Calculated properties

[PBEsol] Br2Po2Th (space group #12): near-Fermi-level density of states (DOS, window half-width ≈ 0.2 eV) = 0.204 states/eV per atom, polycrystalline shear modulus in the Voigt-Reuss-Hill approximation = 12.25 GPa, Young's modulus E in the Hill approximation = 31.64 GPa, Poisson's ratio νH in the Hill approximation = 0.291, longitudinal wave velocity of the polycrystalline aggregate = 2.323 km s⁻¹, speed of sound (shear waves, polycrystal) = 1.260 km s⁻¹
[HISS] Y5RhAu4 (space group P4/mmm), (110) surface, 5.0 Å film: vacuum work function = 3.31 eV
[HSE06] Al4Co3Pt (space group #229): calculated energy gap = 0.00 eV
[vdW-DF3-opt2] HgTe3Zn2(010) (space group #44), 19.7 Å thin film: ionization potential (IP) = 5.10 eV
[SOGGA] AgCl6FrSn (space group #149): me* = 0.90 m0
[r2SCAN] La6O12Zr (space group #148), neutral O monovacancy (next to 1 Zr), 38-atom supercell, referenced to the pure elements: formation enthalpy = -0.51 eV
[r2SCAN] FeGaHf4(101) (space group #124), 8.3 Å thin film: calculated energy gap = 0.00 eV
[PET-MAD-S 1.6 (machine-learned potential)] InGaBi2 (space group I-42d), (110) surface, 9.2 Å film: surface energy per unit area = 0.37 J m⁻²
[r2SCAN] O7SeZr5 (space group #160): near-Fermi-level density of states (DOS, window half-width ≈ 0.4 eV) = 0.259 states/eV per atom, alloy formation enthalpy from the R-3m parent compounds Zr5O8 and Zr5Se8 = 68.38 meV per atom
[r2SCAN] AuHgS(001) (space group #12), 6.5 Å thin film: ⟨dNN⟩ = 2.455 Å, vertical distance between the film's topmost and bottommost nuclei = 4.255 Å, minimum distance between any two atoms = 2.338 Å
[r2SCAN+SOC] Sc2HfB6 (space group P6/mmm) (remark: doubtful: it includes the strain energy of another functional's geometry): formation energy per atom = -0.98 eV atom⁻¹
[r2SCAN] AlNb2Ta3 (space group #166): formation energy per atom = 0.03 eV atom⁻¹